First-principles data

Calculations on the neutral V_As defect in Rh₇Mg₄As₆ [#229] (pure-element reservoirs, 34-atom supercell) with HSE06 (remark: doubtful: it includes the strain energy of another functional's geometry) yield an energy of formation of 2.26 eV.

With HSE06, we obtain for a neutral Ir vacancy in ZrIr2Pt [P4/mmm] (32-atom cell, from the pure elements) (remark: doubtful: it includes the strain energy of another functional's geometry) an energy of formation of 2.77 eV.

Calculations on the neutral V_Ru defect in RuTi₂ [#63] (36-atom simulation cell, Ti-rich chemical potentials) with r2SCAN+D3(BJ)-ATM yield an energy of formation of 1.70 eV.

Calculations on a neutral Pt-on-Ge antisite (8-fold site) in Pt6Ge3Si [C2/m] (30-atom cell, from the pure elements) with PBEsol yield an energy of formation of 0.65 eV.

With r2SCAN, we obtain for the neutral Ni_S defect in Ni₂FeS₄ [#141] (pure-element reservoirs, 28-atom supercell) (remark: doubtful) an energy of formation of 0.72 eV.

With PET-OMAD-S (machine-learned potential), we obtain for the neutral V_Mg defect (site 1 of 5) in BiIn₃Mg₁₂ [#123] (pure-element reservoirs, 32-atom supercell) an energy of formation of 0.67 eV.

With HSE06, we obtain for a neutral Al vacancy in Pd9Al2Bi [P4/mmm] (48-atom cell, from the pure elements) (remark: doubtful: it includes the strain energy of another functional's geometry) an energy of formation of 3.78 eV.

Calculations on the neutral V_Se defect (site 1 of 3) in Ga₂In₄Te₃Se₃ [#156] (pure-element reservoirs, 36-atom supercell) with LDA (remark: doubtful: it includes the strain energy of another functional's geometry) yield an energy of formation of 2.65 eV.

Calculations on a neutral Ta vacancy in Hf2TaNbC4 [R-3m] (32-atom cell, from the pure elements) with r2SCAN yield an energy of formation of 6.82 eV.

Calculations on the neutral Te_Hg defect (site 2 of 5) in Hg₅CdSTe₅ [#8] (pure-element reservoirs, 36-atom supercell) with PET-MAD-S 1.6 (machine-learned potential) yield an energy of formation of 1.57 eV.

With optB86b-vdW, we obtain for the neutral V_Rh defect in Rh₃Y₂Si [#194] (pure-element reservoirs, 36-atom supercell) (remark: doubtful: it includes the strain energy of another functional's geometry) an energy of formation of 2.62 eV.

Calculations on the neutral v_V defect in TaVO₄ [#119] (pure-element reservoirs, 30-atom supercell) with r2SCAN+D3(BJ) (remark: doubtful: it includes the strain energy of another functional's geometry) yield an energy of formation of 3.40 eV.

Calculations on the neutral V_Ti defect (5-fold site) in Ti₅P₃ [#193] (32-atom simulation cell, P-rich chemical potentials) with HSE06 (remark: doubtful: it includes the strain energy of another functional's geometry) yield an energy of formation of 0.18 eV.

With HSE06, we obtain for the neutral Br_Hg defect (site 3 of 3) in Hg₅O₄Br₂ [#72] (pure-element reservoirs, 44-atom supercell) (remark: doubtful: it includes the strain energy of another functional's geometry) an energy of formation of 2.48 eV.

Calculations on the neutral Ir_W defect in Ir₂WNb [#47] (pure-element reservoirs, 32-atom supercell) with PET-MAD-S 1.6 (machine-learned potential) yield an energy of formation of -0.15 eV.

With r2SCAN, we obtain for the neutral Ti_Ru defect in RuTiO₃ [#148] (pure-element reservoirs, 40-atom supercell) an energy of formation of -5.43 eV.